First-principles data

LAK on r2SCAN geometries gives a Zn atom (bonded to 4 O; 1.96 Å from the defect) at an O vacancy holding one H (charge +1; as H on metal; the missing O was bonded to 1 In and 3 Zn; nearest metals Zn at 2.0 Å, Zn at 2.1 Å, Zn at 2.4 Å, In at 2.5 Å and In at 3.0 Å) in amorphous In-Ga-Zn oxide (In:Ga:Zn = 3:1:1) (remark: such values missed their lab check; a learned potential made the glass) a quadrupole coupling C_Q of ⁶⁷Zn of 28.0 MHz.

r²SCAN predicts that an O atom (bonded to 3 In; 3.72 Å from the defect) at interstitial H (charge -1; as a hydroxyl; nearest metals In at 2.9 Å, In at 2.9 Å, In at 2.9 Å, In at 3.0 Å and In at 3.0 Å) in amorphous In2O3 (remark: not checked against measurements; a learned potential made the glass; it may ionize in a larger cell; metals trap two of the electrons, and in HSE06 such forms are almost never as stable as charge +1; includes a lasting rearrangement of the glass; without the cell's charged background, about 0.2 eV higher per unit of positive charge; with the core hole its sign may differ) has an initial-state O 1s binding-energy shift (relative to its element's mean in the defect-free film) of -0.20 eV and an initial-state O 1s binding-energy shift (relative to the same atom without the defect) of -0.02 eV.

transition-state theory on rev-vdW-DF2//r2SCAN+rVV10 gives the reaction N-H* + HfCl4 → N-HfCl3* + HCl at a full inhibitor layer of 2,2,6,6-tetramethyl-3,5-heptanedione (enol) (bound by Hthd + NH2* → C11H19O2* + NH3; 1.7 per nm²) on amorphous Si3N4 with 4.3×10¹⁴ cm⁻² NH2 and 4.3×10¹⁴ cm⁻² NH (1.16 nm² cell, gas at 10 Pa) (remark: not checked against measurements; a higher saddle may lie on the way; its edge-sharing tetrahedra may be unusually reactive; one patch of a glass that a learned potential made; the slab has a lower form; with estimated vibrations) a log10 of the net rate per site in s⁻¹, ignoring competing reactions (150 °C) of -30.4, a log10 of the net rate per site in s⁻¹, ignoring competing reactions (250 °C) of -25.0 and a log10 of the net rate per site in s⁻¹, ignoring competing reactions (350 °C) of -21.2.

r2SCAN with HSE06 band edges predicts that Ga on Zn's site in zinc-blende ZnSe in F-43m (remark: a further charge may be stable; this method missed its lab check) has a highest stable charge of 1 e and a lowest stable charge of 0.00 e.

r2SCAN+rVV10 predicts that Si(110) with one H on every top Si atom after H→F exchange of 9.6 per nm² (1.25 nm² cell) (remark: from a provisional projection) has a mean F-Si ICOHP (added F bonded to 1 Si) of -8.11 eV and a mean F-Si bond order ICOBI (added F bonded to 1 Si) of 0.66.

r2SCAN-D4//ωB97X-D3(BJ) predicts that gaseous Ta(OEt)⁺ (quartet, cation of: ethoxotantalum) (remark: the doublet is spin-contaminated, so the true gap may differ much; a ground state's spin is unsure) has an electronic energy of the doublet relative to the quartet of 0.15 eV.

PBE0-D3(BJ)/SMD//B3LYP-D4 with no outer waters gives the aqueous equilibrium [B(OH)4]⁻ + C2H2O4 ⇌ [B(C2O4)(OH)2]⁻ + 2 H2O (ligand, in any protonation state: oxalate) (remark: not checked against measurements, and ωB97M-V/SMD's mean absolute error on binding constants is 8.1 log units) a log10 of the equilibrium constant at 25 °C of 15.8.

transition-state theory on r2SCAN+rVV10 gives the etch step (*Ge)GeCl3 → *GeCl + GeCl2(g) (GeCl2 leaving; once the site has reacted with 2 Cl2) on Si0.5Ge0.5(100) 2×1 with a single Cl bonded to each dimer atom (at a site where one Ge atom starts bonded to Cl at 2.17, Cl at 2.17, Cl at 2.18, Ge at 2.57 Å, 1.22 nm² cell) (remark: this method missed its lab check on barriers; a lower path may exist; includes the strain of a crowded layer; one random arrangement of the alloy) a log10 of the rate constant of crossing the barrier in s⁻¹ (25 °C) of 5.5, a log10 of the rate constant of crossing the barrier in s⁻¹ (250 °C) of 8.8 and a log10 of the rate constant of crossing the barrier in s⁻¹ (600 °C) of 10.6.

r²SCAN predicts that a Mo(110)/amorphous SiO2/Mo(110) structure with its oxygen content raised by 1.8 atoms per nm² (interface 2) (remark: one small model of the interface) has an areal density of Mo-O bonds from electrode to oxide of 16.0 per nm², a mean length of Mo-O bonds from electrode to oxide of 2.23 Å, an areal density of Mo-Si bonds from electrode to oxide of 3.6 per nm² and a mean length of Mo-Si bonds from electrode to oxide of 2.73 Å.

r²SCAN predicts that an indium–oxygen divacancy (V(In)–V(O)) in IGZO in P2/m (Ga and Zn ordered in rows, charge -1, on the O site with 1 Zn at 1.98 Å and 3 In at 2.15 to 2.17 Å and the In site with 6 O at 2.15 to 2.21 Å, atom: In with 6 O at 2.06 to 2.32 Å, 3.2 Å from the defect) has a Bader charge of In (ground state) of 1.94 e and a change in the Bader charge of In (from the perfect crystal) of 0.00 e.

r2SCAN on r2SCAN+rVV10 geometries predicts that a surface O atom (bonded to 3 Ge; 1.2 Å below the surface's top heavy atom; one of 12 alike) of bare rutile GeO2(110) has a Bader charge of O (ground state) of -1.24 e and a Bader charge of O (with the core hole, counting its charge) of -0.77 e.

r²SCAN predicts that an O atom (bonded to 1 Ga and 3 Zn at 1.86 to 2.10 Å) in amorphous Ga-Zn-O with Ga:Zn = 1:5 (defect-free, quenched sample 2) (remark: such values missed their lab check; a learned potential made the glass) has a quadrupole coupling C_Q of ¹⁷O of -3.90 MHz and a field-gradient asymmetry η of 0.55.